Q: What does PBEsol give for perovskite SrTiO$_{3}$ with 4 Sr replaced by Y and 4 Ti by Al in a supercell of 8 formula units (one SQS supercell relaxed to zero stress, P1 symmetry, a$_{pc}$ ≤ b$_{pc}$ ≤ c$_{pc}$, monodomain, fixed-strain response at T = 0 K) (remark: the same calculation in r2SCAN+rVV10 missed its lab check; the cell is polar, so this may be a frozen ferroelectric's response; omits the quantum motion that keeps real SrTiO3 non-polar)?
A: The smallest eigenvalue of the static dielectric tensor is 44.7, the intermediate principal value of the static permittivity tensor is 45.3 and the highest principal value of the static permittivity tensor is 55.6.

Task: estimate the r2SCAN+rVV10 result for one H2 molecule in amorphous phase of HfO$_{2}$ (at the migration bottleneck of one glass model, inside a ring with 4 Hf and 4 O members, centred 1.8 Å from the nearest atom before gas insertion, tightest contact 1.74 Å from guest H to host O) (remark: not checked against measurements; a learned potential made the glass; for the intact gas, which may also react with the glass).
Answer: activation energy for permeation, from the gas phase to the top of the easiest path through the glass 1.57 eV, percolation barrier for diffusion through the glass, measured from the deepest site 1.62 eV and zero-point vibrational energy correction to the permeation barrier height 0.21 eV

Q: What does r2SCAN ΔSCF on r2SCAN+rVV10 geometries give for a C atom (in C4H10Al; bonded to 2 H, C and Al; C-C 1.54 Å, C-Al 2.01 Å) of reacted AlEt3 (split into C4H10Al (on O) and C2H5 (on Ga)) on a-InGaZnO$_{4}$ (6.9 OH/nm²) (adsorption density 0.86 nm⁻²) (remark: its lab check passed, but had no case like this; one small patch, and a learned potential made the glass; the surface is metastable, as it has a lower form; other products may be lower)?
A: The C 1s BE (vs. E$_{vac}$ of the adsorbate-free surface, one-point calibration to experiment) is 288.38 eV.

Q: What does r²SCAN give for the N–Bi complex (N$_\text{i}$–Bi$_\text{Si}$) in diamond cubic elemental silicon (charge +2, Cs symmetry, local vibrational mode: the 3rd highest of 3, mostly of atoms other than the defect's N)?
A: The Δω$_{harm}$ (¹⁴N → ¹⁵N at the defect N) is -0.5 cm^-1.